Simulation summary

According to r²SCAN with half a core hole, an O atom (neighbours Ga at 1.78 Å (which has 4 O), Ga at 1.86 Å (5 O); 2.41 Å from the defect) at an O vacancy (charge +2; the missing O was bonded to 3 Ga; nearest metals Ga at 1.9 Å, Ga at 2.2 Å, Ga at 2.8 Å, Ga at 3.0 Å and Ga at 3.3 Å) in amorphous InGaO_x (In/Ga = 1/5) (smeared by 1 eV, energy axis anchored to the peak position measured for ZnO) (remark: not checked against measurements; a learned potential made the glass; includes a lasting rearrangement of the glass) has an oxygen K-edge photoabsorption cross section at peak 1 of 3 of 1.07 Mb, an oxygen K-edge photoabsorption cross section at peak 2 of 3 of 1.17 Mb and an O K-edge XANES intensity at the top of peak 3 of 3 (as a cross section) of 0.46 Mb. At the r²SCAN with half a core hole level, an O atom (neighbours Ga at 1.85 Å (which has 4 O), Ga at 1.91 Å (4 O), In at 2.29 Å (5 O); 1.82 Å from the defect) at an O vacancy (charge +2; the missing O was bonded to 1 In, 2 Ga and 1 Zn; nearest metals Ga at 1.9 Å, Ga at 2.2 Å, Zn at 2.3 Å, In at 2.7 Å and Ga at 3.0 Å) in amorphous In-Ga-Zn oxide (In:Ga:Zn = 2:3:1) (1 eV broadening, energy scale calibrated to ZnO's measured peak) (remark: not checked against measurements; a learned potential made the glass) shows an oxygen K-edge photoabsorption cross section at peak 1 of 5 of 1.06 Mb, an oxygen K-edge photoabsorption cross section at peak 2 of 5 of 1.05 Mb, an O K-edge XANES intensity at the top of peak 3 of 5 (as a cross section) of 0.75 Mb, a σ_peak (O K-edge, peak 4 of 5) of 0.51 Mb and a σ_peak (O K-edge, peak 5 of 5) of 0.46 Mb. According to r²SCAN with half a core hole, an O atom (neighbours Zn at 1.88 Å (which has 4 O), Zn at 1.90 Å (4 O), Zn at 1.90 Å (4 O)) in amorphous GaZnO_x (Ga/Zn = 1/5) (non-defective cell, melt-quench realization 5, spectrum broadened by 1 eV, photon energies calibrated using the experimental ZnO peak) (remark: not checked against measurements; a learned potential made the glass) has an oxygen K-edge photoabsorption cross section at peak 1 of 3 of 0.89 Mb, an oxygen K-edge photoabsorption cross section at peak 2 of 3 of 0.95 Mb and an O K-edge XANES intensity at the top of peak 3 of 3 (as a cross section) of 0.54 Mb. At the r²SCAN with a full core hole level, an O atom (neighbours Ga at 1.84 Å (which has 4 O), Zn at 1.98 Å (4 O), Zn at 2.04 Å (4 O), Zn at 2.21 Å (4 O)) in amorphous GaZnO_x (Ga/Zn = 1/1) (non-defective cell, melt-quench realization 1, spectrum broadened by 1 eV, photon energies calibrated using the experimental ZnO peak) (remark: not checked against measurements; a learned potential made the glass) shows an oxygen K-edge photoabsorption cross section at peak 1 of 2 of 1.37 Mb and an oxygen K-edge photoabsorption cross section at peak 2 of 2 of 0.41 Mb. At the r²SCAN with a full core hole level, an O atom (neighbours Ga at 1.88 Å (which has 5 O), Zn at 2.07 Å (5 O), In at 2.08 Å (5 O), Zn at 2.27 Å (5 O); 3.16 Å from the defect) at an O vacancy (charge +2; the missing O was bonded to 3 In; nearest metals In at 2.5 Å, In at 2.6 Å, In at 3.0 Å, Zn at 3.2 Å and Zn at 3.4 Å) in a-InGaZnO (In:Ga:Zn = 3:1:2) (smeared by 1 eV, energy axis anchored to the peak position measured for ZnO) (remark: not checked against measurements; a learned potential made the glass) shows an oxygen K-edge photoabsorption cross section at peak 1 of 3 of 1.16 Mb, an oxygen K-edge photoabsorption cross section at peak 2 of 3 of 0.70 Mb and an O K-edge XANES intensity at the top of peak 3 of 3 (as a cross section) of 0.51 Mb. According to LAK with a full core hole on r²SCAN geometries, an O atom (neighbours Ga at 1.88 Å (which has 6 O), Ga at 1.92 Å (5 O), Zn at 1.94 Å (4 O), Zn at 2.37 Å (5 O)) in a-InGaZnO (In:Ga:Zn = 3:2:1) (non-defective cell, melt-quench realization 6, spectrum broadened by 1 eV, photon energies calibrated using the experimental ZnO peak) (remark: not checked against measurements; a learned potential made the glass) has an oxygen K-edge photoabsorption cross section at peak 1 of 2 of 1.36 Mb and an oxygen K-edge photoabsorption cross section at peak 2 of 2 of 0.63 Mb. According to LAK with a full core hole on r²SCAN geometries, an O atom (neighbours Zn at 1.95 Å (which has 4 O), Zn at 1.97 Å (4 O), Zn at 2.01 Å (4 O), In at 2.28 Å (5 O)) in amorphous In-Zn oxide (In:Zn = 1:3) (defect-free, quenched sample 5, 1 eV broadening, energy scale calibrated to ZnO's measured peak) (remark: not checked against measurements; a learned potential made the glass) has an oxygen K-edge photoabsorption cross section at peak 1 of 3 of 1.00 Mb, an oxygen K-edge photoabsorption cross section at peak 2 of 3 of 0.80 Mb and an O K-edge XANES intensity at the top of peak 3 of 3 (as a cross section) of 0.62 Mb. At the r²SCAN with a full core hole level, an O atom (neighbours Zn at 1.84 Å (which has 3 O), Zn at 1.91 Å (4 O), In at 2.02 Å (4 O)) in low-density amorphous InGaZnO4 (4.75 g/cm³) (defect-free, quenched sample 6, rearranged to a lower-energy structure, broadened by 1 eV, energy axis aligned to the experimental ZnO peak) (remark: not checked against measurements; a learned potential made the glass) shows an oxygen K-edge photoabsorption cross section at peak 1 of 3 of 1.08 Mb, an oxygen K-edge photoabsorption cross section at peak 2 of 3 of 0.70 Mb and an O K-edge XANES intensity at the top of peak 3 of 3 (as a cross section) of 0.50 Mb. According to r²SCAN with half a core hole, an O atom (neighbours Zn at 1.93 Å (which has 4 O), Zn at 1.94 Å (4 O), Zn at 1.96 Å (4 O), Zn at 2.05 Å (5 O); 2.56 Å from the defect) at an O vacancy (charge 0; the missing O was bonded to 1 Ga and 3 Zn; nearest metals Ga at 1.4 Å, Zn at 1.6 Å, Zn at 2.2 Å, Zn at 2.3 Å and Zn at 3.2 Å) in amorphous Ga-Zn oxide (Ga:Zn = 1:2) (1 eV broadening, energy scale calibrated to ZnO's measured peak) (remark: not checked against measurements; a learned potential made the glass) has an oxygen K-edge photoabsorption cross section at peak 1 of 2 of 1.10 Mb and an oxygen K-edge photoabsorption cross section at peak 2 of 2 of 0.59 Mb. At the LAK with a full core hole on r²SCAN geometries level, an O atom (neighbours Ga at 1.89 Å (which has 5 O), Ga at 1.92 Å (5 O), Ga at 2.04 Å (5 O)) in amorphous GaZnO_x (Ga/Zn = 5/1) (non-defective cell, melt-quench realization 7, spectrum broadened by 1 eV, photon energies calibrated using the experimental ZnO peak) (remark: not checked against measurements; a learned potential made the glass) shows an oxygen K-edge photoabsorption cross section at peak 1 of 3 of 1.31 Mb, an oxygen K-edge photoabsorption cross section at peak 2 of 3 of 0.43 Mb and an O K-edge XANES intensity at the top of peak 3 of 3 (as a cross section) of 0.81 Mb. At the LAK with a full core hole on r²SCAN geometries level, an O atom (neighbours In at 2.15 Å (which has 5 O), In at 2.16 Å (6 O), In at 2.25 Å (4 O), In at 2.34 Å (5 O); 2.33 Å from the defect) at an O vacancy (charge 0; the missing O was bonded to 4 In; nearest metals In at 1.7 Å, In at 2.2 Å, In at 2.3 Å, In at 2.6 Å and In at 3.8 Å) in amorphous In2O3 (smeared by 1 eV, energy axis anchored to the peak position measured for ZnO) (remark: not checked against measurements; a learned potential made the glass; it may ionize in a larger cell; includes a lasting rearrangement of the glass) shows an oxygen K-edge photoabsorption cross section at peak 1 of 2 of 1.08 Mb and an oxygen K-edge photoabsorption cross section at peak 2 of 2 of 0.60 Mb. At the LAK with a full core hole on r²SCAN geometries level, an O atom (neighbours Ga at 1.91 Å (which has 5 O), Zn at 1.93 Å (4 O), Zn at 1.97 Å (5 O)) in amorphous In-Ga-Zn oxide (In:Ga:Zn = 2:1:2) (defect-free, quenched sample 6, 1 eV broadening, energy scale calibrated to ZnO's measured peak) (remark: not checked against measurements; a learned potential made the glass) shows an oxygen K-edge photoabsorption cross section at peak 1 of 2 of 1.01 Mb and an oxygen K-edge photoabsorption cross section at peak 2 of 2 of 0.52 Mb. At the r²SCAN with half a core hole level, an O atom (neighbours Ga at 1.85 Å (which has 4 O), Ga at 1.90 Å (5 O), Ga at 2.05 Å (5 O)) in a-InGaZnO (In:Ga:Zn = 1:2:1) (non-defective cell, melt-quench realization 8, spectrum broadened by 1 eV, photon energies calibrated using the experimental ZnO peak) (remark: not checked against measurements; a learned potential made the glass) shows an oxygen K-edge photoabsorption cross section at peak 1 of 3 of 1.20 Mb, an oxygen K-edge photoabsorption cross section at peak 2 of 3 of 0.88 Mb and an O K-edge XANES intensity at the top of peak 3 of 3 (as a cross section) of 0.56 Mb. According to r²SCAN with half a core hole, an O atom (neighbours Zn at 2.04 Å (which has 4 O), Zn at 2.09 Å (4 O), In at 2.11 Å (5 O), In at 2.15 Å (6 O)) in amorphous InZnO_x (In/Zn = 1/2) (non-defective cell, melt-quench realization 3, spectrum broadened by 1 eV, photon energies calibrated using the experimental ZnO peak) (remark: not checked against measurements; a learned potential made the glass) has an oxygen K-edge photoabsorption cross section at peak 1 of 3 of 1.39 Mb, an oxygen K-edge photoabsorption cross section at peak 2 of 3 of 0.78 Mb and an O K-edge XANES intensity at the top of peak 3 of 3 (as a cross section) of 0.58 Mb. At the r²SCAN with a full core hole level, an O atom (neighbours Ga at 1.83 Å (which has 4 O), Ga at 1.90 Å (4 O), In at 2.26 Å (6 O)) in a-InGaZnO (In:Ga:Zn = 1:3:2) (non-defective cell, melt-quench realization 7, spectrum broadened by 1 eV, photon energies calibrated using the experimental ZnO peak) (remark: not checked against measurements; a learned potential made the glass) shows an oxygen K-edge photoabsorption cross section at peak 1 of 2 of 1.19 Mb and an oxygen K-edge photoabsorption cross section at peak 2 of 2 of 0.66 Mb. At the r²SCAN with half a core hole level, an O atom (neighbours Zn at 1.93 Å (which has 4 O), In at 2.10 Å (5 O), In at 2.18 Å (6 O), In at 2.22 Å (6 O)) in amorphous In-Ga-Zn oxide (In:Ga:Zn = 3:1:1) (defect-free, quenched sample 5, 1 eV broadening, energy scale calibrated to ZnO's measured peak) (remark: not checked against measurements; a learned potential made the glass) shows an oxygen K-edge photoabsorption cross section at peak 1 of 4 of 1.10 Mb, an oxygen K-edge photoabsorption cross section at peak 2 of 4 of 0.92 Mb, an O K-edge XANES intensity at the top of peak 3 of 4 (as a cross section) of 0.93 Mb and a σ_peak (O K-edge, peak 4 of 4) of 0.79 Mb. According to r²SCAN with a full core hole, an O atom (of a hydroxyl; neighbours In at 2.18 Å (which has 5 O), In at 2.30 Å (6 O), In at 2.63 Å (6 O); H at 0.978 Å; 0.98 Å from the defect) at interstitial H (charge +1; as a hydroxyl; nearest metals Zn at 2.7 Å, In at 2.7 Å, In at 2.9 Å, Zn at 3.0 Å and In at 3.2 Å) in amorphous InZnO_x (In/Zn = 2/1) (smeared by 1 eV, energy axis anchored to the peak position measured for ZnO) (remark: not checked against measurements; a learned potential made the glass) has an oxygen K-edge photoabsorption cross section at peak 1 of 2 of 1.25 Mb and an oxygen K-edge photoabsorption cross section at peak 2 of 2 of 1.01 Mb. According to r²SCAN with half a core hole, an O atom (neighbours Zn at 1.97 Å (which has 4 O), In at 2.09 Å (4 O), In at 2.16 Å (6 O), Zn at 2.23 Å (4 O); 2.84 Å from the defect) at an O vacancy (charge 0; the missing O was bonded to 3 In; nearest metals In at 2.0 Å, In at 2.3 Å, In at 2.6 Å, Zn at 3.2 Å and Zn at 3.3 Å) in amorphous InZnO_x (In/Zn = 1/1) (smeared by 1 eV, energy axis anchored to the peak position measured for ZnO) (remark: not checked against measurements; a learned potential made the glass; it may ionize in a larger cell) has an oxygen K-edge photoabsorption cross section at peak 1 of 3 of 1.24 Mb, an oxygen K-edge photoabsorption cross section at peak 2 of 3 of 0.71 Mb and an O K-edge XANES intensity at the top of peak 3 of 3 (as a cross section) of 0.56 Mb. At the LAK with a full core hole on r²SCAN geometries level, an O atom (neighbours Ga at 1.88 Å (which has 4 O), Zn at 1.98 Å (4 O), In at 2.12 Å (6 O)) in amorphous In-Ga-Zn oxide (In:Ga:Zn = 4:1:1) (defect-free, quenched sample 7, 1 eV broadening, energy scale calibrated to ZnO's measured peak) (remark: not checked against measurements; a learned potential made the glass) shows an oxygen K-edge photoabsorption cross section at peak 1 of 3 of 0.99 Mb, an oxygen K-edge photoabsorption cross section at peak 2 of 3 of 0.95 Mb and an O K-edge XANES intensity at the top of peak 3 of 3 (as a cross section) of 0.41 Mb. According to LAK with a full core hole on r²SCAN geometries, an O atom (neighbours Ga at 1.92 Å (which has 4 O), In at 2.11 Å (5 O), In at 2.17 Å (5 O), In at 2.27 Å (6 O)) in a-InGaZnO (In:Ga:Zn = 2:1:1) (non-defective cell, melt-quench realization 5, spectrum broadened by 1 eV, photon energies calibrated using the experimental ZnO peak) (remark: not checked against measurements; a learned potential made the glass) has an oxygen K-edge photoabsorption cross section at peak 1 of 2 of 1.19 Mb and an oxygen K-edge photoabsorption cross section at peak 2 of 2 of 0.61 Mb. At the r²SCAN with a full core hole level, an O atom (neighbours Zn at 1.97 Å (which has 4 O), Zn at 2.02 Å (4 O), Zn at 2.02 Å (4 O), In at 2.14 Å (5 O)) in amorphous InZnO_x (In/Zn = 1/5) (non-defective cell, melt-quench realization 4, spectrum broadened by 1 eV, photon energies calibrated using the experimental ZnO peak) (remark: not checked against measurements; a learned potential made the glass) shows an oxygen K-edge photoabsorption cross section at peak 1 of 3 of 1.01 Mb, an oxygen K-edge photoabsorption cross section at peak 2 of 3 of 0.73 Mb and an O K-edge XANES intensity at the top of peak 3 of 3 (as a cross section) of 0.61 Mb. According to LAK with a full core hole on r²SCAN geometries, an O atom (neighbours Ga at 1.80 Å (which has 4 O), Ga at 1.82 Å (4 O), In at 2.20 Å (6 O); 2.54 Å from the defect) at an O vacancy (charge +2; the missing O was bonded to 1 In and 2 Ga; nearest metals Ga at 2.6 Å, In at 2.7 Å, In at 2.9 Å, Ga at 2.9 Å and Ga at 3.5 Å) in amorphous InGaO_x (In/Ga = 2/1) (smeared by 1 eV, energy axis anchored to the peak position measured for ZnO) (remark: not checked against measurements; a learned potential made the glass; includes a lasting rearrangement of the glass) has an oxygen K-edge photoabsorption cross section at peak 1 of 4 of 0.86 Mb, an oxygen K-edge photoabsorption cross section at peak 2 of 4 of 0.89 Mb, an O K-edge XANES intensity at the top of peak 3 of 4 (as a cross section) of 0.90 Mb and a σ_peak (O K-edge, peak 4 of 4) of 0.40 Mb. According to r²SCAN with a full core hole, the mean spectrum of 8 random O atoms in a-InGaZnO (In:Ga:Zn = 2:1:3) (non-defective cell, melt-quench realization 7, spectrum broadened by 1 eV, photon energies calibrated using the experimental ZnO peak) (remark: not checked against measurements; a learned potential made the glass) has a cross-section at the top of the only O K-edge NEXAFS peak of 0.95 Mb. At the r²SCAN with half a core hole level, an O atom (neighbours Ga at 2.00 Å (which has 4 O), In at 2.15 Å (5 O), In at 2.24 Å (6 O), In at 2.39 Å (6 O); 2.19 Å from the defect) at an O vacancy (charge +2; the missing O was bonded to 1 In and 3 Ga; nearest metals Ga at 2.2 Å, Ga at 2.3 Å, Ga at 2.3 Å, In at 2.7 Å and Ga at 3.0 Å) in amorphous InGaO_x (In/Ga = 1/1) (smeared by 1 eV, energy axis anchored to the peak position measured for ZnO) (remark: not checked against measurements; a learned potential made the glass) shows an oxygen K-edge photoabsorption cross section at peak 1 of 3 of 1.62 Mb, an oxygen K-edge photoabsorption cross section at peak 2 of 3 of 0.57 Mb and an O K-edge XANES intensity at the top of peak 3 of 3 (as a cross section) of 0.90 Mb.